First-principles data

At the GGA-PBEsol level, polar orthorhombic (Pca21) ZrO₂ with Sc on 6.25% of the cation sites and compensating vacancies on 1.56% of the O sites ((111) film, +1% biaxial strain, Zr₃₀Sc₂O₆₃ SQS cell, homogeneous polarization switching via the tetragonal phase) (remark: the same calculation in r2SCAN+rVV10 missed its lab check; real films switch at far lower fields) shows an E_c (intrinsic, max. path slope, forward) of 7.6 MV/cm and an intrinsic coercive field from the maximum slope of the switching path, backward of 7.3 MV/cm.